compound & symmetry & system & method & remark & result & lab value \\
\hline
rock-salt calcium selenide & - & neutral interstitial lithium atom (Liᵢ), 32-atom supercell & DFT (PBEsol) & doubtful & net spin moment of the cell 0.298 μB; largest spin moment on one atom 0.004 μB & - \\
hexagonal tin & P6₃/mmc, #194 & - & DFT (PBE) & doubtful & density of states within about 0.2 eV of the Fermi level 0.055 states/eV per atom & - \\
orthorhombic MgZn₃S₄ & Pmm2, #25 & phosphorus-for-sulfur substitution (P_S) (next to 2 Mg and 2 Zn), biaxial ε_∥ = +3% on (001), 12.5% P & DFT (PBE) & doubtful: the moment doesn't fit the electron count, so bands are partly filled on this k-mesh & net spin moment of the cell 0.651 μB; largest spin moment on one atom 0.166 μB & - \\
hexagonal WVS₄ & P6̄m2, #187 & - & DFT (PBEsol) & - & density of states within about 0.4 eV of the Fermi level 0.343 states/eV per atom; spin polarisation near the Fermi level -13.45 %; largest spin moment on one atom 0.501 μB & - \\
B20 CoSi & P213 & - & DFT (LDA) & doubtful: it includes the strain energy of another functional's geometry & formation energy -0.63 eV/atom & formation enthalpy = -100 kJ/mol (298 K) \\
monoclinic Ga₃AlN₃P & Cm, #8 & (010) surface plane, 8.3 Å thick layer & r2SCAN+rVV10 & - & calculated band gap 1.61 eV & - \\
β-titanium(III) chloride & - & manganese-for-titanium substitution (Mn_Ti), 1 of 6 replaced & rev-vdW-DF2 & - & lattice constant a 6.167 Å; lattice constant c 5.762 Å; mean distance from the doped site to its 6 nearest neighbours 2.489 Å; change in volume per atom 1.583 % & - \\
rhombohedral HgSnN₂ & R3m, #160 & (112̄0) surface plane, 3.6 Å thick layer & DFT (PBEsol) & - & mean distance to the nearest neighbour 1.991 Å; distance between the film's outermost nuclei 2.301 Å; shortest distance between two atoms 1.954 Å & - \\